Calculated properties

Crystal	Space group	Case	Theory	Remark	Substitution energy E_sub [eV]
titanium monoaluminide	No. 156	tantalum atom occupying a titanium lattice site (Ta_Ti) (site 1 of 5), 1 in 20	r2SCAN+SOC	doubtful: it includes the strain energy of another functional's geometry	0.32
Ca8Bi5S	I-4	Pb substituting for Bi (site 1 of 2), 1 in 10	optB88-vdW	doubtful: it includes the strain energy of another functional's geometry	1.20
InSnSb	No. 156	magnesium atom occupying an indium lattice site (Mg_In), 1 in 9	DFT-HSE06	doubtful: it includes the strain energy of another functional's geometry	-0.27
Rb2CdGe	No. 63	silicon atom occupying a germanium lattice site (Si_Ge), 1 in 8	DFT-HSE06	-	0.52
ordered Zr0.6Ti0.4S2	No. 2	nitrogen atom occupying a sulfur lattice site (N_S) (site 3 of 5), 1 in 20	DFT-r2SCAN	doubtful: it includes the strain energy of another functional's geometry	1.66
BaNi2As2O8	No. 148	indium atom occupying a nickel lattice site (In_Ni), 1 in 8	r2SCAN+rVV10	doubtful: it includes the strain energy of another functional's geometry	0.83
Mn2Ni5Si	Pbam	Co substituting for Mn, 1 in 8	DFT-r2SCAN	-	1.11
Hf4BiAsP2	No. 187	titanium atom occupying a hafnium lattice site (Ti_Hf) (3-fold site), 1 in 16	DFT-r2SCAN	-	0.12
Ta3W13	Amm2	Hf substituting for Ta (next to 2 Ta and 6 W), 1 in 6	DFT-r2SCAN	-	0.54
wolframite-type magnesium wolframate	-	cobalt atom occupying a magnesium lattice site (Co_Mg), 1 in 8	DFT-r2SCAN	-	4.01
CrRh2Sn	No. 123	platinum atom occupying a rhodium lattice site (Pt_Rh), 1 in 16	PET-OMat-S (machine-learned potential)	-	-0.14
C40 CrSi2	P6222	Co substituting for Si, 1 in 18	DFT-PBEsol	doubtful	1.15